First-principles data

At the PBE0-D3(BJ)//ωB97X-D3(BJ) level, the homogeneous gas reaction in which RhCl(CO)2 oxidatively adds GeH4 to afford RhH(GeH3)Cl(CO)2 (remark: the same calculation in ωB97M-V missed its lab check on activation energies) shows a transition-state enthalpy at 298 K (relative to the separated reactants, singlet path, step 2 of 2) of -72.1 kJ/mol.